r²SCAN+rVV10 gives the reaction O-H* + Y(MeCp)3 → O-Y(MeCp)2* + MeCpH (Y(MeCp)3 = tris(methylcyclopentadienyl)yttrium) at a full inhibitor layer of butanethiol (bound by BuSH + OH* → C4H9S* + H2O; 3.3 per nm²) on amorphous HfO2 with 6.7 OH per 100 Å² of surface (slab cell with a surface area of 1.19 nm²) (remark: not checked against measurements; a surface atom is drawn up, over an unknown barrier; one patch of a glass that a learned potential made; the separated products may be too high) a reaction energy from the separated reactants to the separated products of 0.27 eV.